compound, space group, method, remark, ΔH_mix relative to Rb2MgI4 (I4/mmm) and Rb2MgCl4 (I4/mmm) [meV per atom]
orthorhombic Rb2MgI3Cl, "Immm, orthorhombic", GGA-PBEsol, doubtful: the cell and its end members may not have kept one structure, -9.401